Q: What does DFT (r2SCAN) give for Fe incorporated on the Ga sublattice (Fe_Ga) in ordered Ga0.875Al0.125As in F-43m (ordered alloy, 24g site, 4 As neighbours at a mean 2.46 Å)?
A: The nearest-neighbour Fe–As distance, charge state 0 is 2.42 angstrom, the Fe dopant offset from the lattice site at q = 0 is 0.02 angstrom, the nearest-neighbour Fe–As distance, charge state -1 is 2.42 angstrom and the Fe dopant offset from the lattice site at q = -1 is 0.03 angstrom.